Calculated properties

- 1L-α-In2Se3 (octahedral In down) in contact with NbC (100): r2SCAN+rVV10 with HSE06 band edges (remark: the sheet didn't stay whole; this method failed a lab check: a barrier's change between two contacts, against spectra) electron barrier -0.505 eV, hole barrier 2.043 eV
- Pd3S (001) on an Ag2BaSnS4 (100) substrate: r2SCAN+rVV10 with HSE06 band edges (remark: this method failed a lab check: a barrier's change between two metals on one substrate) electron barrier 1.16 eV, hole barrier 0.16 eV
- Rh (111) bonded to SrHfO3 (001) (orthorhombic perovskite structure): r2SCAN+rVV10 with HSE06 band edges electron barrier 2.30 eV
- Ca3GeO (121) covered by RuSi (110): r2SCAN+rVV10 with HSE06 band edges valence offset (film less substrate) -0.54 eV, conduction offset (film less substrate) -0.45 eV
- Fm-3m CoO(100) on P-4m2 AlInAs2(001) [zincblende (100)]: r2SCAN+rVV10 with HSE06 band edges valence offset (film less substrate) -0.86 eV, conduction offset (film less substrate) 1.36 eV
- PtTeSe on SnS: HSE06 with r2SCAN's spin-orbit shift calculated lower sheet's gap 2.126 eV, calculated upper sheet's gap 1.131 eV
- CdZnTe2 (110)/MoSi2 interface: r2SCAN with HSE06 band edges (remark: this method failed a lab check: a barrier's change between two contacts on one III–V crystal; this method failed a lab check: a barrier's change between two nitrides or other such compounds on Si or Ge) electron barrier 0.81 eV, hole barrier 0.67 eV
- SrAu2O4 (112) with a TaO2 (110) overlayer: r2SCAN+rVV10 (remark: this method failed a lab check: work of separation) work of separation 3.65 J/m²
- Ag0.5K0.5TaO3–SrZrO3 heterointerface, (001) orientation, at the in-plane lattice constant of KTaO3: a dielectric-dependent hybrid + spin-orbit coupling hole barrier from the first layer into the second 0.598 eV, calculated first layer's gap 3.576 eV, calculated second layer's gap 5.897 eV
- NaMgAs (001) with a TiPtGe (100) overlayer: r2SCAN+rVV10 work of separation 1.09 J/m², shortest distance across 2.66 Å, interface dipole 3.12 eV
- InSe (0001) (P63/mmc) with a Ru2Si (001) overlayer: r2SCAN+rVV10 shortest distance across 2.36 Å, interface dipole -0.26 eV
- Pm-3m TbMg(100) on P4/nmm BaHCl(001): r2SCAN+rVV10 (remark: this method failed a lab check: work of separation) work of separation 0.57 J/m²